Task: estimate the HSE06 result for Ca3Co3(AsO4)4 (P2_1/c, no. 14).
Answer: sizes of the largest moments within atomic spheres (Co) 2.58 μB

Q: What does r2SCAN give for Sc8Fe2Al (C2/m)?
A: The net moment is 0.00 μB per atom.

Q: What does r2SCAN+U give for MnRh2IrO8 (Cmmm, no. 65)?
A: The net moment is 0.12 μB per atom.

Q: What does r2SCAN+rVV10 give for Cs3GaS3 (C2/m, no. 12)?
A: The electrons per atom (filled shells, Cs 5p) is 5.9, the band centre from the valence band top (filled shells, Cs 5p) is -7.87 eV, the electrons per atom (filled shells, Ga 4s) is 1.0, the band centre from the valence band top (filled shells, Ga 4s) is -6.72 eV, the electrons per atom (filled shells, Ga 4p) is 1.8 and the electrons per atom (filled shells, S 3p) is 5.0.

Q: What does r2SCAN give for Mo2NiPt (Pmmn, no. 59)?
A: The mean Bader basin volume (Mo) is 13.5 Å³, the mean Bader basin volume (Ni) is 11.5 Å³ and the mean Bader basin volume (Pt) is 17.9 Å³.

Task: estimate the r2SCAN result for Zr3Pt3Zn2Al (Amm2, no. 38).
Answer: quadrupole coupling size (Al) 0.862 MHz and highest NQR line (Al) 0.253 MHz

Task: estimate the r2SCAN result for Sc3ZrSi8 (Pmm2, no. 25).
Answer: mean interband ε2 from 800 to 2500 nm 29

Task: estimate the r2SCAN+rVV10 result for Fr5AgPoO2 (P4/mmm, no. 123).
Answer: mean Bader charge (Fr) 0.75 e, mean Bader charge (Ag) 0.20 e, mean Bader charge (Po) -1.36 e and mean Bader charge (O) -1.29 e

Task: estimate the r2SCAN result for Ru4RhAl5 (P4/mmm, no. 123).
Answer: interband ε2 (0.5 eV) 41, interband ε2 (0.75 eV) 11, interband ε2 (1 eV) 6.7, interband ε2 (1.25 eV) 5.8, interband ε2 (1.5 eV) 5.0 and interband ε2 (2 eV) 5.0

Task: estimate the r2SCAN result for Y4AlSeS2 (P2/m).
Answer: plasma frequency 3.41 eV, rms Fermi velocity 5.25 ×10⁵ m/s, resistivity times mean free path 23.9 ×10⁻¹⁶ Ω m², lowest plasma frequency 2.93 eV, highest plasma frequency 3.92 eV and resistivity times mean free path along best axis 19.6 ×10⁻¹⁶ Ω m²

Task: estimate the r2SCAN result for TiMo3N4 (Pm-3m, no. 221).
Answer: electrons per atom (filled shells, Ti 3d) 2.5, band centre from the Fermi level (filled shells, Ti 3d) -3.94 eV, electrons per atom (filled shells, Mo 4d) 4.5, band centre from the Fermi level (filled shells, Mo 4d) -4.07 eV, electrons per atom (filled shells, N 2p) 4.1 and band centre from the Fermi level (filled shells, N 2p) -6.21 eV

Q: What does r2SCAN give for La2NiCu3Sb4 (P-4m2, no. 115)?
A: The electrons per atom (filled shells, La 5d) is 2.2, the band centre from the Fermi level (filled shells, La 5d) is -2.94 eV, the electrons per atom (filled shells, La 4f) is 0.2, the band centre from the Fermi level (filled shells, La 4f) is -1.67 eV, the electrons per atom (filled shells, Ni 3d) is 9.0 and the band centre from the Fermi level (filled shells, Ni 3d) is -1.60 eV.

Task: estimate the HSE06 result for Ba5Ga4Te4S7 (Imm2, no. 44).
Answer: computed band gap 1.92 eV

Q: What does r2SCAN give for La2AgGa7 (P-4m2, no. 115)?
A: The field gradient Vzz (La) is -4.09 ×10²¹ V/m², the field gradient's asymmetry (La) is 0.90, the quadrupole coupling size (La) is 20.4 MHz, the highest NQR line (La) is 3.99 MHz, the field gradient Vzz (Ag) is -7.32 ×10²¹ V/m² and the field gradient's asymmetry (Ag) is 0.00.

Task: estimate the r2SCAN result for AcPa2NpO8 (I-4m2, no. 119).
Answer: net moment 0.00 μB per atom

Task: estimate the r2SCAN result for La5Ga2Sn5 (C2/m, no. 12).
Answer: interband ε2 (0.5 eV) 38, interband ε2 (0.75 eV) 31, interband ε2 (1 eV) 28, interband ε2 (1.25 eV) 31, interband ε2 (1.5 eV) 25 and interband ε2 (2 eV) 18

Q: What does r2SCAN give for the Mössbauer hyperfine parameters of 121Sb in MnNiSb2 (P-3m1, no. 164)?
A: The isomer shift against InSb (Sb) is 0.00 mm/s, the quadrupole coupling (Sb) is -3.91 mm/s, the field gradient Vzz (Sb) is 8.93 ×10²¹ V/m² and the field gradient's asymmetry (Sb) is 0.00.

Task: estimate the r2SCAN+rVV10 result for Sc2PuI6 (C2/m, no. 12).
Answer: electron mass within layers 3.8 m_e, electron density of states mass 6.6 m_e, effective density of conduction states at 300 K 4.3e+20 per cm³, distance to the next conduction band of its spin 0.00 eV, hole mass 1.5 m_e and hole mass within layers 2.1 m_e

Q: What does r2SCAN+U give for Pu2HCl3 (C2/m, no. 12)?
A: The computed band gap with spin-orbit coupling is 0.00 eV.

Task: estimate the r2SCAN+rVV10 result for La3N2 (P-3m1, no. 164).
Answer: field gradient Vzz (N) 0.40 ×10²¹ V/m², field gradient's asymmetry (N) 0.00, quadrupole coupling size (N) 0.199 MHz and highest NQR line (N) 0.149 MHz

Q: What does r2SCAN give for Rh3Ga4 (R-3m, no. 166)?
A: The energy of formation is -0.64 eV per atom.

Task: estimate the r2SCAN result for Ca2RuGaN (P4/mmm, no. 123).
Answer: electrons per atom (filled shells, Ru 4d) 7.1, band centre from the Fermi level (filled shells, Ru 4d) -2.29 eV, electrons per atom (filled shells, Ga 4s) 1.6, band centre from the Fermi level (filled shells, Ga 4s) -6.18 eV, electrons per atom (filled shells, Ga 4p) 2.7 and band centre from the Fermi level (filled shells, Ga 4p) -1.65 eV

Q: What does HSE06 give for YTaFe4 (F-43m)?
A: The computed band gap is 0.00 eV.

Task: estimate the r2SCAN result for CaPdPtAl5 (Imm2).
Answer: nearest neighbours (Pd–Al) 2.40 Å, nearest neighbours (Pt–Al) 2.42 Å and nearest neighbours (Ca–Pt) 3.20 Å